Calculated properties

O₂ on the Rh(111) surface with 1/4 monolayer of preadsorbed oxygen
functional: r2SCAN (free layers: 2, k points: 12, layers: 4)
O2 dissociation barrier: 0.00 eV
O2 dissociative adsorption energy: -3.12 eV
work function before O2 arrives: 5.71 eV